First-principles data

Calculations on HCl (Cmc21) with diffusion Monte Carlo on cohesion (with LDA's fixed nodes) yield a diffusion Monte Carlo cohesive energy of 2.43 eV per atom. With r2SCAN meta-GGA, we obtain for MgCo2Ge (Fm-3m, #225) a volume per atom of 12 A^3/atom. With r2SCAN meta-GGA, we obtain for hexagonal perovskite Ba5Ta4O15 a formation energy of -3.3 eV per atom. With r²SCAN+U+rVV10, we obtain for WCl4 (Fdd2, #43) a magnetic moment per atom of 0.0 μ_B/atom.